r2SCAN+rVV10 run on SrZrSe3 (Pnma) finished: mean electron effective mass = 0.58 electron masses
DFT-r2SCAN run on SnP4O12 (C2/c) finished: mean electron effective mass = 0.86 electron masses
r2SCAN+rVV10 run on C4H4N2O3 (P2_1/c) finished: mean electron effective mass = 3.60 electron masses
DFT-r2SCAN run on Na3CaB5O10 (P-1) finished: mean electron effective mass = 0.57 electron masses
r2SCAN+rVV10 run on CsCePo2 (R-3m) finished: mean electron effective mass = 20.00 electron masses
r2SCAN+U run on CaWF5 (C2/c) finished: mean electron effective mass = 0.69 electron masses
r2SCAN+rVV10 run on RbZnSbCl6 (P312) finished: mean electron effective mass = 1.70 electron masses
r2SCAN+rVV10 run on Cs3Bi2PuTe6 (C2/m) finished: mean electron effective mass = 25.00 electron masses
DFT-r2SCAN run on Ac(OH)3 (P6_3/m) finished: mean electron effective mass = 0.52 electron masses
r2SCAN+rVV10 run on C21H48N3NaZn (P1) finished: mean electron effective mass = 2.40 electron masses
r2SCAN+rVV10 run on C4H2CuN2O2 (C2/c) finished: mean electron effective mass = 20.00 electron masses
r2SCAN+rVV10 run on MgHgUI6 (P312) finished: mean electron effective mass = 8.30 electron masses